Relaxed structures from a DFT study of a Si dangling bond (backed by three C) near the interface of SiO2 on the polar faces of 4H-SiC

They can include metastable forms and reference structures, such as a clean host or a free molecule. Learned potentials proposed many of the starting structures, and made any amorphous part.

A reaction's end (C91H10O63Si120), relaxed in r2SCAN:
284
Lattice="11.0972 0 0 -0.4268 11.089 0 -0.8096 0.6209 25.9901" pbc="T T T"
C 4.062 4.633 0.501
C 4.932 1.632 0.643
C 3.171 7.625 0.622
C 7.961 1.04 0.729
C 0.972 5.3 0.72
C 6.158 6.862 0.694
C 8.276 9.026 0.695
C 10.851 0.11 0.755
C 1.886 2.381 0.752
C 10.013 3.05 0.777
C 7.033 3.888 0.771
C 9.183 6.065 0.809
C 0.183 8.288 0.796
C 5.304 9.814 0.777
C 2.317 10.559 0.751
Si 3.626 2.896 1.229
Si 2.754 5.852 1.164
Si 6.596 2.173 1.342
Si 5.739 5.128 1.289
Si 7.854 7.32 1.346
Si 4.878 8.084 1.327
Si 1.895 8.817 1.336
Si 7.033 10.32 1.263
Si 1.459 0.66 1.372
Si 0.605 3.578 1.376
Si 8.738 4.316 1.384
Si -0.225 6.584 1.428
Si 9.983 9.498 1.37
Si 4.033 11.041 1.356
Si 9.633 1.363 1.487
C 2.751 5.842 3.12
C 6.595 2.15 3.229
C 3.62 2.897 3.157
C 5.729 5.11 3.19
C 7.876 7.318 3.229
C 4.878 8.071 3.212
C 1.905 8.804 3.226
C 7.034 10.31 3.185
C 4.035 11.034 3.236
C 1.468 0.667 3.253
C 9.602 1.387 3.323
C 0.619 3.608 3.255
C 8.736 4.355 3.257
C -0.221 6.571 3.282
C 10 9.52 3.252
Si 5.31 3.386 3.837
Si 2.341 4.125 3.816
Si 7.439 5.593 3.85
Si 4.449 6.34 3.819
Si 1.497 7.071 3.846
Si 6.592 8.57 3.832
Si 6.171 0.428 3.855
Si 3.185 1.177 3.851
Si 0.21 1.894 3.914
Si 8.299 2.631 3.885
Si 10.445 4.843 3.886
Si 9.582 7.803 3.883
Si 3.607 9.305 3.86
Si 0.619 10.025 3.874
Si 8.726 10.75 3.892
C 6.17 0.417 5.75
C 5.313 3.38 5.739
C 2.343 4.125 5.729
C 7.442 5.595 5.742
C 4.454 6.342 5.724
C 1.494 7.073 5.743
C 6.59 8.565 5.732
C 3.184 1.172 5.755
C 0.201 1.897 5.79
C 8.297 2.631 5.766
C 10.443 4.849 5.766
C 9.585 7.807 5.766
C 3.608 9.303 5.755
C 0.622 10.029 5.77
C 8.725 10.755 5.774
Si 1.482 0.668 6.401
Si 9.579 1.395 6.384
Si 6.586 2.137 6.375
Si 3.613 2.892 6.383
Si 0.64 3.628 6.379
Si 8.728 4.361 6.371
Si 5.73 5.111 6.359
Si 2.763 5.844 6.379
Si -0.216 6.578 6.37
Si 7.865 7.327 6.361
Si 4.885 8.066 6.369
Si 1.908 8.798 6.387
Si 10.011 9.531 6.396
Si 7.016 10.278 6.393
Si 4.037 11.026 6.387
C 8.732 4.359 8.249
C 5.727 5.113 8.243
C -0.212 6.584 8.247
C 7.863 7.334 8.238
C 1.48 0.672 8.291
C 9.578 1.393 8.258
C 6.582 2.129 8.259
C 3.614 2.887 8.284
C 0.645 3.63 8.258
C 2.76 5.843 8.279
C 4.887 8.066 8.265
C 1.907 8.799 8.278
C 10.012 9.537 8.282
C 7.015 10.281 8.286
C 4.035 11.023 8.285
Si 6.993 3.86 8.84
Si 9.163 6.116 8.83
Si 7.875 0.92 8.917
Si 4.883 1.654 8.94
Si 1.91 2.403 8.926
Si 10.04 3.109 8.853
Si 4.034 4.611 8.919
Si 1.053 5.349 8.912
Si 6.165 6.833 8.891
Si 3.189 7.568 8.918
Si 0.198 8.303 8.904
Si 8.297 9.048 8.906
Si 5.309 9.786 8.923
Si 2.332 10.525 8.917
Si -0.664 11.268 8.91
C 10.051 3.098 10.716
C 6.985 3.851 10.693
C 9.162 6.122 10.68
C 7.878 0.925 10.829
C 1.908 2.412 10.833
C 4.038 4.612 10.828
C 1.052 5.346 10.824
C 6.167 6.832 10.789
C 3.193 7.571 10.825
C 0.193 8.298 10.795
C 8.296 9.048 10.802
C 5.31 9.786 10.828
C 2.327 10.527 10.806
C -0.668 11.277 10.803
C 4.88 1.653 10.87
Si 8.732 4.357 11.112
Si 1.472 0.678 11.416
Si 5.771 5.095 11.397
Si -0.258 6.564 11.405
Si 7.882 7.302 11.397
Si 1.896 8.802 11.425
Si 10.014 9.546 11.405
Si 7.02 10.282 11.447
Si 9.587 1.428 11.459
Si 6.606 2.166 11.457
Si 3.601 2.904 11.505
Si 0.604 3.625 11.462
Si 2.764 5.847 11.461
Si 4.902 8.063 11.469
Si 4.022 11.001 11.483
C 8.738 4.341 12.836
C 1.476 0.68 13.274
C 5.815 5.083 13.279
C -0.286 6.537 13.309
C 7.9 7.274 13.295
C 1.878 8.8 13.301
C 10.016 9.562 13.276
C 7.02 10.282 13.337
C 9.584 1.455 13.44
C 6.619 2.179 13.392
C 0.565 3.629 13.417
C 2.783 5.862 13.368
C 4.919 8.057 13.413
C 4.019 10.983 13.405
C 3.583 2.924 13.469
Si 7.636 5.441 13.811
Si 8.355 2.882 13.894
Si 10.195 4.796 13.864
Si 4.554 6.301 13.934
Si 1.421 7.076 13.907
Si 9.596 7.818 13.861
Si 0.618 10.049 13.897
Si 8.729 10.78 13.942
Si 6.167 0.43 13.973
Si 3.163 1.15 13.97
Si 0.225 1.878 14.001
Si 5.348 3.415 13.973
Si 6.661 8.53 13.974
Si 3.557 9.219 14.038
Si 2.247 4.198 14.051
C 8.719 4.41 15.162
H 1.26 7.152 15.354
O 9.537 7.952 15.494
O 0.672 10.219 15.545
O 6.049 0.432 15.59
O 2.959 1.032 15.602
O 5.51 3.626 15.607
O 4.792 6.165 15.565
O 6.985 8.568 15.609
O 8.732 10.524 15.576
O 0.43 1.667 15.664
O 1.993 4.485 15.668
O 3.33 8.944 15.656
Si 8.483 9.013 16.145
Si 1.532 0.554 16.232
H 8.699 4.451 16.248
Si 5.185 4.915 16.534
H 10.391 1.754 17.096
Si 2.398 5.134 17.107
O 2.442 6.752 17.104
Si 3.082 8.249 17.117
Si 6.21 0.748 17.152
O 7.434 1.787 17.317
O 3.878 4.569 17.42
O 6.272 5.282 17.668
O 8.747 8.96 17.713
O 1.649 0.432 17.833
O 4.871 1.452 17.753
O 4.545 8.174 17.789
O 6.072 10.408 17.874
O 10.002 1.526 17.952
O 2.104 9.131 18.062
O 1.498 4.57 18.328
Si 8.594 2.149 18.386
O 8.712 3.77 18.526
Si 5.57 9.068 18.644
O 8.909 6.475 18.693
H 0.407 7.259 18.793
Si 8.38 7.987 18.948
Si 1.476 10.339 18.943
O 6.77 8.074 19.066
Si 4.548 2.211 19.153
O 2.986 2.595 19.293
Si 5.874 5.037 19.263
O 5.48 3.48 19.417
Si 8.686 5.074 19.489
H 0.505 7.051 19.496
O 0.056 10.037 19.643
Si 1.874 3.699 19.657
H 4.822 5.932 19.734
O 8.147 1.442 19.774
O 4.832 9.55 19.983
O 0.516 2.997 20.197
O 7.215 5.221 20.153
O 2.494 10.677 20.18
O 4.967 1.161 20.299
O 9.05 8.584 20.278
O 9.795 4.876 20.642
Si 4.048 10.765 20.679
Si 10.09 9.696 20.812
O 2.422 4.652 20.881
Si 8.66 1.163 21.275
Si -0.528 3.605 21.292
O 9.247 10.985 21.312
O 9.508 2.478 21.721
O 1.055 6.699 21.77
O -0.222 9.031 22.067
O 7.343 0.928 22.21
Si 1.645 5.243 22.183
O 4.514 10.662 22.229
O 0.398 4.218 22.497
Si 0.193 7.646 22.762
Si 5.618 11.519 23.068
O 9.961 6.806 23.202
O 2.526 5.503 23.516
O 5.217 1.566 23.833
O 8.833 4.463 24.094
O 1.138 7.924 24.053
O 4.117 3.7 24.223
O 9.766 2.033 24.311
O 5.08 5.99 24.307
O 3.936 8.182 24.264
O 6.678 8.245 24.274
O 2.391 10.119 24.33
O 8.709 10.376 24.327
O 6.16 10.65 24.306
O 0 11.237 24.326
O 2.619 1.588 24.363
Si 9.589 5.88 24.467
Si 3.681 5.175 24.608
Si 4.074 2.204 24.749
Si 5.321 7.513 24.816
Si 2.443 8.564 24.765
Si 7.317 9.669 24.832
Si 1.499 11.321 24.899
Si 9.633 11.626 24.881
Si 8.799 3.123 25.039
O 7.446 2.141 25.32
O -0.094 5.666 25.28
O 8.547 6.765 25.35
H 0.995 3.013 25.647
H 6.255 4.497 25.667
H -0.646 8.862 25.691
H 4.461 10.446 25.674

A reaction's end (C91H10O63Si120), relaxed in HSE06:
284
Lattice="11.0972 0 0 -0.4268 11.089 0 -0.8096 0.6209 25.9901" pbc="T T T"
C 4.061 4.634 0.511
C 3.169 7.624 0.635
C 7.966 1.047 0.741
C 4.938 1.633 0.657
C 0.971 5.3 0.731
C 6.157 6.863 0.711
C 8.275 9.032 0.71
C 10.853 0.114 0.777
C 1.889 2.381 0.77
C 10.017 3.052 0.801
C 7.034 3.89 0.787
C 9.186 6.068 0.813
C 0.184 8.29 0.813
C 5.307 9.817 0.79
C 2.32 10.561 0.77
Si 3.63 2.897 1.241
Si 2.753 5.851 1.179
Si 5.737 5.129 1.3
Si 4.877 8.086 1.339
Si 7.036 10.327 1.28
Si 1.462 0.662 1.391
Si 6.599 2.176 1.36
Si 0.609 3.579 1.395
Si 8.739 4.32 1.399
Si -0.224 6.584 1.444
Si 7.855 7.322 1.355
Si 1.897 8.819 1.352
Si 9.983 9.5 1.385
Si 4.037 11.043 1.37
Si 9.635 1.365 1.508
C 2.753 5.842 3.129
C 6.597 2.151 3.243
C 3.623 2.898 3.167
C 5.729 5.111 3.2
C 7.878 7.319 3.237
C 4.879 8.072 3.221
C 1.907 8.805 3.238
C 7.037 10.313 3.196
C 4.037 11.036 3.247
C 1.471 0.668 3.268
C 9.605 1.388 3.34
C 0.622 3.608 3.27
C 8.738 4.357 3.269
C -0.219 6.571 3.295
C 10.002 9.521 3.265
Si 5.312 3.387 3.846
Si 2.344 4.125 3.825
Si 4.45 6.341 3.826
Si 6.594 8.572 3.837
Si 6.173 0.429 3.865
Si 3.188 1.179 3.86
Si 0.213 1.895 3.926
Si 8.301 2.633 3.894
Si 10.448 4.844 3.896
Si 7.439 5.595 3.857
Si 1.5 7.072 3.854
Si 9.583 7.804 3.891
Si 3.609 9.307 3.868
Si 0.621 10.025 3.884
Si 8.728 10.75 3.903
C 5.315 3.38 5.744
C 2.347 4.125 5.734
C 7.444 5.595 5.746
C 4.456 6.343 5.728
C 1.497 7.073 5.747
C 6.592 8.565 5.735
C 6.172 0.416 5.755
C 3.187 1.173 5.761
C 0.204 1.897 5.797
C 8.299 2.631 5.772
C 10.446 4.849 5.772
C 9.587 7.807 5.771
C 3.61 9.304 5.76
C 0.624 10.029 5.776
C 8.726 10.754 5.781
Si 1.485 0.668 6.404
Si 9.581 1.395 6.386
Si 6.588 2.137 6.377
Si 3.616 2.893 6.386
Si 0.644 3.629 6.381
Si 8.73 4.361 6.372
Si 5.731 5.111 6.359
Si 2.765 5.843 6.382
Si -0.213 6.578 6.37
Si 7.867 7.327 6.361
Si 4.887 8.067 6.369
Si 1.91 8.798 6.389
Si 10.013 9.531 6.399
Si 7.017 10.277 6.395
Si 4.04 11.026 6.39
C 8.734 4.358 8.248
C 5.729 5.113 8.24
C -0.208 6.583 8.245
C 7.864 7.334 8.235
C 1.482 0.671 8.291
C 9.58 1.391 8.256
C 6.583 2.127 8.258
C 3.616 2.886 8.283
C 0.648 3.629 8.257
C 2.762 5.842 8.278
C 4.889 8.065 8.262
C 1.91 8.798 8.277
C 10.014 9.536 8.281
C 7.017 10.281 8.285
C 4.037 11.022 8.285
Si 10.044 3.106 8.847
Si 6.994 3.858 8.832
Si 9.166 6.116 8.822
Si 7.877 0.919 8.914
Si 4.885 1.653 8.938
Si 1.913 2.402 8.923
Si 4.036 4.609 8.915
Si 1.056 5.347 8.909
Si 6.167 6.832 8.885
Si 3.192 7.567 8.913
Si 0.201 8.302 8.899
Si 8.299 9.047 8.901
Si 5.311 9.785 8.919
Si 2.335 10.524 8.914
Si -0.661 11.267 8.906
C 10.056 3.093 10.705
C 6.986 3.848 10.681
C 9.165 6.122 10.668
C 7.881 0.923 10.821
C 1.911 2.411 10.827
C 4.041 4.61 10.819
C 1.054 5.343 10.817
C 6.168 6.831 10.779
C 3.195 7.568 10.816
C 0.196 8.296 10.788
C 8.297 9.046 10.793
C 5.311 9.785 10.821
C 2.33 10.525 10.8
C -0.666 11.275 10.796
C 4.883 1.652 10.864
Si 8.735 4.355 11.087
Si 1.475 0.676 11.404
Si 6.609 2.165 11.447
Si 5.774 5.093 11.382
Si 2.767 5.844 11.45
Si -0.255 6.562 11.395
Si 7.884 7.299 11.382
Si 1.899 8.8 11.414
Si 10.015 9.543 11.392
Si 7.022 10.281 11.435
Si 9.589 1.426 11.451
Si 3.604 2.902 11.498
Si 0.606 3.622 11.454
Si 4.903 8.06 11.458
Si 4.025 11 11.476
C 8.743 4.338 12.81
C 1.478 0.678 13.26
C 5.822 5.08 13.259
C -0.283 6.532 13.295
C 7.902 7.268 13.276
C 1.881 8.796 13.287
C 10.018 9.558 13.26
C 7.021 10.28 13.322
C 9.584 1.452 13.426
C 6.624 2.177 13.376
C 0.566 3.625 13.404
C 2.788 5.859 13.353
C 4.92 8.054 13.396
C 4.022 10.982 13.397
C 3.585 2.923 13.459
Si 10.196 4.792 13.84
Si 7.641 5.435 13.785
Si 9.595 7.814 13.84
Si 8.359 2.881 13.868
Si 4.56 6.296 13.915
Si 1.425 7.072 13.889
Si 6.663 8.525 13.949
Si 0.62 10.045 13.877
Si 8.729 10.773 13.926
Si 6.171 0.43 13.963
Si 3.162 1.147 13.957
Si 0.226 1.872 13.987
Si 5.354 3.414 13.954
Si 2.247 4.198 14.036
Si 3.56 9.217 14.024
C 8.722 4.406 15.126
H 1.271 7.145 15.337
O 4.809 6.156 15.54
O 9.528 7.945 15.471
O 0.67 10.211 15.522
O 6.063 0.445 15.58
O 2.95 1.026 15.586
O 0.426 1.655 15.647
O 5.53 3.627 15.582
O 1.984 4.493 15.649
O 6.98 8.56 15.579
O 3.336 8.95 15.641
O 8.729 10.508 15.556
Si 8.471 9 16.121
Si 1.527 0.541 16.212
H 8.705 4.447 16.212
Si 5.192 4.908 16.511
Si 6.209 0.757 17.144
H 10.383 1.773 17.077
Si 2.411 5.141 17.08
O 2.498 6.752 17.067
Si 3.103 8.256 17.101
O 7.434 1.787 17.327
O 3.88 4.548 17.38
H -0.124 7.44 17.419
O 4.869 1.46 17.738
O 6.259 5.277 17.66
O 8.715 8.931 17.689
O 4.56 8.198 17.776
O 1.216 11.488 17.811
O 10.004 1.558 17.938
O 6.065 10.422 17.873
H 0.155 7.202 18.062
O 2.121 9.112 18.063
O 1.515 4.618 18.321
Si 8.593 2.157 18.387
O 8.689 3.776 18.534
Si 5.568 9.089 18.649
O 8.872 6.466 18.73
Si 8.363 7.986 18.947
Si 1.48 10.319 18.931
Si 4.522 2.217 19.131
O 6.76 8.098 19.089
Si 5.843 5.037 19.249
O 2.961 2.604 19.259
O 5.444 3.487 19.407
Si 8.646 5.065 19.513
Si 1.872 3.724 19.638
O 0.069 10.005 19.64
H 4.792 5.941 19.705
O 8.171 1.444 19.777
O 4.824 9.568 19.982
O 0.505 3.038 20.165
O 7.171 5.207 20.16
O 2.487 10.675 20.169
O 4.935 1.174 20.283
O 9.057 8.585 20.26
O 9.745 4.857 20.671
Si 4.036 10.779 20.673
Si -0.999 9.682 20.808
O 2.434 4.652 20.872
Si 8.677 1.154 21.275
Si -0.528 3.605 21.288
O 9.255 10.97 21.304
O 9.544 2.451 21.729
O 1.058 6.691 21.761
O -0.228 9.01 22.064
O 7.354 0.928 22.203
Si 1.656 5.239 22.173
O 4.514 10.69 22.219
O 0.411 4.214 22.48
Si 0.203 7.632 22.762
Si 5.626 11.529 23.063
O 9.98 6.792 23.223
O 2.535 5.487 23.509
O 5.231 1.572 23.842
O 1.155 7.918 24.045
O 8.837 4.463 24.127
O 4.125 3.7 24.242
O 9.76 2.034 24.337
O 5.074 5.997 24.323
O 3.937 8.19 24.285
O 6.678 8.248 24.302
O 2.38 10.118 24.349
O 6.166 10.651 24.294
O 2.634 1.583 24.381
O 8.712 10.381 24.357
O 0.002 11.254 24.352
Si 9.596 5.878 24.49
Si 3.681 5.173 24.614
Si 4.086 2.204 24.762
Si 5.318 7.517 24.835
Si 2.442 8.565 24.777
Si 7.316 9.677 24.846
Si 1.502 11.325 24.919
Si 9.634 11.632 24.906
Si 8.8 3.123 25.068
O -0.094 5.669 25.31
O 7.451 2.145 25.356
O 8.559 6.764 25.372
H 0.997 3.01 25.667
H 6.255 4.498 25.683
H -0.645 8.866 25.709
H 4.468 10.449 25.687

A reaction's end (C91H10O63Si120), relaxed in HSE06:
284
Lattice="11.0972 0 0 -0.4268 11.089 0 -0.8096 0.6209 25.9901" pbc="T T T"
C 4.061 4.634 0.51
C 3.17 7.625 0.634
C 7.967 1.048 0.74
C 4.938 1.633 0.656
C 0.972 5.3 0.73
C 6.157 6.863 0.71
C 8.275 9.032 0.709
C 10.854 0.114 0.776
C 1.89 2.381 0.769
C 10.017 3.052 0.8
C 7.035 3.891 0.786
C 9.187 6.068 0.812
C 0.185 8.29 0.812
C 5.308 9.817 0.789
C 2.321 10.561 0.768
Si 3.631 2.897 1.24
Si 2.754 5.852 1.177
Si 5.738 5.129 1.299
Si 4.878 8.086 1.338
Si 7.037 10.327 1.279
Si 1.462 0.662 1.39
Si 6.6 2.176 1.359
Si 0.61 3.579 1.394
Si 8.74 4.32 1.398
Si -0.223 6.585 1.443
Si 7.856 7.322 1.354
Si 1.898 8.819 1.351
Si 9.984 9.5 1.384
Si 4.037 11.043 1.369
Si 9.636 1.365 1.507
C 2.753 5.843 3.128
C 6.597 2.151 3.242
C 3.624 2.898 3.166
C 5.73 5.111 3.199
C 7.878 7.319 3.236
C 4.88 8.072 3.22
C 1.908 8.805 3.237
C 7.037 10.313 3.195
C 4.038 11.036 3.246
C 1.472 0.668 3.267
C 9.605 1.388 3.339
C 0.622 3.609 3.269
C 8.738 4.357 3.268
C -0.219 6.571 3.294
C 10.002 9.521 3.264
Si 5.312 3.387 3.845
Si 2.345 4.125 3.824
Si 4.45 6.341 3.825
Si 6.594 8.572 3.836
Si 6.174 0.429 3.864
Si 3.188 1.179 3.859
Si 0.214 1.895 3.925
Si 8.301 2.633 3.893
Si 10.448 4.844 3.895
Si 7.44 5.595 3.856
Si 1.5 7.072 3.853
Si 9.584 7.804 3.89
Si 3.609 9.307 3.867
Si 0.621 10.026 3.883
Si 8.728 10.75 3.902
C 5.316 3.381 5.743
C 2.347 4.125 5.733
C 7.445 5.596 5.745
C 4.456 6.343 5.727
C 1.497 7.073 5.747
C 6.593 8.566 5.734
C 6.173 0.416 5.754
C 3.187 1.173 5.76
C 0.204 1.897 5.796
C 8.3 2.632 5.771
C 10.446 4.849 5.771
C 9.587 7.807 5.77
C 3.61 9.304 5.76
C 0.624 10.029 5.775
C 8.727 10.754 5.78
Si 1.485 0.668 6.403
Si 9.582 1.395 6.385
Si 6.588 2.137 6.376
Si 3.616 2.893 6.386
Si 0.644 3.629 6.38
Si 8.73 4.361 6.371
Si 5.732 5.111 6.358
Si 2.766 5.844 6.381
Si -0.212 6.578 6.369
Si 7.867 7.328 6.36
Si 4.887 8.067 6.368
Si 1.911 8.798 6.388
Si 10.014 9.531 6.398
Si 7.018 10.277 6.395
Si 4.04 11.026 6.389
C 8.735 4.359 8.247
C 5.729 5.113 8.24
C -0.208 6.583 8.244
C 7.865 7.334 8.234
C 1.483 0.671 8.29
C 9.58 1.392 8.255
C 6.584 2.127 8.257
C 3.617 2.887 8.282
C 0.649 3.629 8.256
C 2.763 5.843 8.277
C 4.89 8.065 8.262
C 1.91 8.798 8.277
C 10.015 9.536 8.28
C 7.017 10.281 8.284
C 4.038 11.022 8.284
Si 10.044 3.106 8.846
Si 6.995 3.859 8.832
Si 9.166 6.117 8.821
Si 7.877 0.919 8.913
Si 4.886 1.653 8.937
Si 1.914 2.402 8.922
Si 4.037 4.609 8.914
Si 1.056 5.348 8.909
Si 6.167 6.832 8.884
Si 3.192 7.567 8.912
Si 0.201 8.302 8.899
Si 8.299 9.047 8.9
Si 5.311 9.785 8.918
Si 2.335 10.524 8.913
Si -0.661 11.267 8.905
C 10.056 3.094 10.705
C 6.986 3.848 10.68
C 9.166 6.122 10.668
C 7.881 0.924 10.82
C 1.911 2.411 10.826
C 4.041 4.61 10.818
C 1.055 5.343 10.816
C 6.168 6.831 10.778
C 3.196 7.568 10.815
C 0.197 8.296 10.787
C 8.298 9.046 10.792
C 5.312 9.785 10.82
C 2.331 10.525 10.799
C -0.665 11.275 10.795
C 4.883 1.652 10.863
Si 8.736 4.355 11.086
Si 1.475 0.676 11.403
Si 9.59 1.426 11.45
Si 6.609 2.165 11.446
Si 5.775 5.093 11.382
Si 2.768 5.844 11.449
Si -0.255 6.562 11.394
Si 7.885 7.3 11.381
Si 1.9 8.8 11.413
Si 10.016 9.543 11.391
Si 7.022 10.281 11.435
Si 3.604 2.903 11.497
Si 0.606 3.622 11.453
Si 4.904 8.06 11.457
Si 4.025 11 11.475
C 8.743 4.338 12.809
C 1.478 0.678 13.259
C 5.822 5.08 13.259
C -0.283 6.532 13.294
C 7.902 7.268 13.275
C 1.881 8.797 13.286
C 10.018 9.558 13.259
C 7.021 10.28 13.322
C 9.585 1.452 13.425
C 6.625 2.177 13.375
C 0.566 3.626 13.403
C 2.788 5.859 13.352
C 4.92 8.054 13.395
C 4.023 10.982 13.396
C 3.585 2.923 13.458
Si 10.196 4.792 13.839
Si 7.641 5.435 13.784
Si 9.595 7.815 13.84
Si 8.359 2.881 13.868
Si 4.561 6.296 13.914
Si 1.425 7.072 13.889
Si 6.663 8.525 13.948
Si 0.62 10.046 13.877
Si 8.73 10.774 13.925
Si 6.172 0.43 13.963
Si 3.163 1.147 13.957
Si 0.227 1.873 13.987
Si 5.354 3.415 13.953
Si 2.248 4.198 14.036
Si 3.56 9.217 14.023
C 8.722 4.407 15.126
H 1.27 7.145 15.337
O 4.809 6.155 15.54
O 9.528 7.946 15.47
O 0.67 10.211 15.521
O 6.064 0.445 15.579
O 2.951 1.026 15.585
O 0.427 1.655 15.646
O 5.531 3.627 15.582
O 1.985 4.494 15.649
O 6.98 8.56 15.579
O 3.337 8.95 15.64
O 8.729 10.509 15.556
Si 8.471 9 16.12
Si 1.527 0.541 16.211
H 8.705 4.448 16.211
Si 5.193 4.907 16.51
Si 6.21 0.757 17.143
H 10.383 1.772 17.077
Si 2.412 5.141 17.08
O 2.501 6.752 17.068
Si 3.104 8.256 17.101
O 7.435 1.788 17.326
O 3.881 4.546 17.379
H -0.126 7.443 17.426
O 4.87 1.461 17.737
O 6.259 5.277 17.66
O 8.715 8.932 17.688
O 4.562 8.199 17.775
O 1.217 11.488 17.811
O 10.005 1.557 17.938
O 6.067 10.424 17.874
H 0.163 7.209 18.066
O 2.122 9.111 18.063
O 1.516 4.618 18.32
Si 8.594 2.157 18.387
O 8.69 3.776 18.533
Si 5.57 9.09 18.649
O 8.872 6.466 18.73
Si 8.364 7.987 18.947
Si 1.481 10.32 18.93
Si 4.523 2.218 19.131
O 6.761 8.099 19.089
Si 5.843 5.037 19.249
O 2.961 2.603 19.259
O 5.443 3.488 19.408
Si 8.646 5.065 19.512
Si 1.873 3.724 19.638
O 0.07 10.006 19.64
H 4.793 5.943 19.704
O 8.171 1.444 19.776
O 4.824 9.568 19.982
O 0.505 3.039 20.165
O 7.171 5.208 20.159
O 2.487 10.675 20.169
O 4.936 1.174 20.283
O 9.057 8.586 20.259
O 9.746 4.858 20.67
Si 4.037 10.779 20.673
Si -0.998 9.683 20.807
O 2.434 4.652 20.871
Si 8.677 1.154 21.275
Si -0.528 3.606 21.288
O 9.255 10.97 21.303
O 9.544 2.452 21.728
O 1.058 6.691 21.76
O -0.227 9.011 22.064
O 7.354 0.928 22.202
Si 1.656 5.239 22.172
O 4.514 10.69 22.219
O 0.411 4.214 22.48
Si 0.203 7.633 22.761
Si 5.627 11.529 23.062
O 9.98 6.793 23.222
O 2.535 5.488 23.508
O 5.232 1.572 23.841
O 1.155 7.918 24.044
O 8.838 4.463 24.125
O 4.125 3.701 24.241
O 9.761 2.034 24.336
O 5.075 5.997 24.322
O 3.938 8.19 24.284
O 6.678 8.248 24.301
O 2.381 10.118 24.348
O 6.167 10.651 24.294
O 2.634 1.583 24.38
O 8.713 10.381 24.355
O 0.002 11.254 24.35
Si 9.597 5.878 24.489
Si 3.681 5.174 24.613
Si 4.087 2.204 24.761
Si 5.319 7.517 24.834
Si 2.442 8.565 24.775
Si 7.316 9.677 24.845
Si 1.502 11.325 24.918
Si 9.635 11.632 24.905
Si 8.801 3.124 25.067
O -0.094 5.669 25.309
O 7.452 2.145 25.355
O 8.559 6.764 25.371
H 0.998 3.01 25.666
H 6.256 4.499 25.682
H -0.644 8.866 25.708
H 4.469 10.45 25.686
